| Crystal | System | Method | Remark | Log10 of the equilibrium fractional coverage by the intact molecule, ignoring reactions (250 °C) |
|---|---|---|---|---|
| methylated amorphous SiO2 (a model of SiOCH), with 2.8 Si-CH3 and 1.4 OH per nm² | trimethylamine adsorbed, 1.45 nm² cell, gas at 10 Pa | transition-state theory on HSE06-D3(BJ)//r²SCAN+rVV10 | not checked against measurements; one patch of a glass that a learned potential made; the slab may have a lower form | -4.6 |
| amorphous Al₂O₃ surface bearing 7.2 OH groups per nm² | B2H6 adsorbed, 1.11 nm² cell, gas at 10 Pa | transition-state theory on r²SCAN+rVV10 | not checked against measurements; includes a surface proton's move; one patch of a glass that a learned potential made; the slab has a lower form | -6.5 |
| pristine W(110) | AlCl3 adsorbed on a full inhibitor layer of butanethiol (bound by BuSH → C4H9* + S* + ½ H2; 2.7 per nm²), less one molecule per cell,, 1.48 nm² cell, gas at 10 Pa | transition-state theory on optB88-vdW//r²SCAN+rVV10 | not checked against measurements; with estimated vibrations | 0.0 |
| amorphous Si₃N₄, surface groups: 4.3 NH₂/nm² + 4.3 NH/nm² | Mo(CO)6 adsorbed on a full inhibitor layer of benzenethiol (bound by PhSH + NH2* → C6H5S* + NH3; 3.4 per nm²), 1.16 nm² cell, gas at 10 Pa | transition-state theory on optB88-vdW//r²SCAN+rVV10 | not checked against measurements; one patch of a glass that a learned potential made; the slab has a lower form; with estimated vibrations | -7.8 |
| TiN(100) (clean surface) | trichloro(cyclopentadienyl)hafnium adsorbed, 1.16 nm² cell, gas at 10 Pa | transition-state theory on rev-vdW-DF2//r²SCAN+rVV10 | not checked against measurements | 0.0 |
| pristine Ru(0001) | tricarbonyl(trimethylenemethane)ruthenium adsorbed on a full inhibitor layer of trimethoxy(propyl)silane (bound by Si(nPr)(OMe)3 → SiC6H15O3* + ½ H2; 1.9 per nm²), less one molecule per cell,, 1.57 nm² cell, gas at 10 Pa | transition-state theory on rev-vdW-DF2//r²SCAN+rVV10 | not checked against measurements; with estimated vibrations | -6.0 |